Computed values

r2SCAN gives Ru-99 Moessbauer spectrometry of Ta3RuRh2 (space group P4/mmm) a Ru IS vs. Ru metal of 0.09 mm/s, a ruthenium nuclear quadrupole coupling e²Qq of 0.46 mm/s, an electric field gradient V_zz at Ru of 5.91 ×10²¹ V/m² and an EFG asymmetry parameter η at the Ru site of 0.00.

r2SCAN gives Ru-99 Moessbauer spectrometry of MnFe2Ru (space group F-43m) a Ru IS vs. Ru metal of 0.01 mm/s, a ruthenium nuclear quadrupole coupling e²Qq of 0.24 mm/s, an electric field gradient V_zz at Ru of 3.05 ×10²¹ V/m² and an EFG asymmetry parameter η at the Ru site of 0.00.

r2SCAN predicts that Ru-99 Moessbauer spectrometry of Ca2RuGa6 (space group P-3m1) has a Ru IS vs. Ru metal of -0.40 mm/s, a ruthenium nuclear quadrupole coupling e²Qq of -0.12 mm/s, an electric field gradient V_zz at Ru of -1.49 ×10²¹ V/m² and an EFG asymmetry parameter η at the Ru site of 0.00.

r²SCAN+rVV10 gives Ru-99 Moessbauer spectrometry of LaRuGeO (space group P4/nmm) a Ru IS vs. Ru metal of -0.50 mm/s, a ruthenium nuclear quadrupole coupling e²Qq of 0.66 mm/s, an electric field gradient V_zz at Ru of 8.57 ×10²¹ V/m² and an EFG asymmetry parameter η at the Ru site of 0.00.